Computed values

According to HSE06 on r2SCAN geometries, an In atom (bonded to 6 O at 2.10 to 2.51 Å) in underdense amorphous InGaZnO4 of density 5.24 g/cm³ (quenched sample no. 2, free of defects) (remark: such values missed their lab check, which had only other elements; a learned potential made the glass) has a C_Q(¹¹⁵In) of 187 MHz.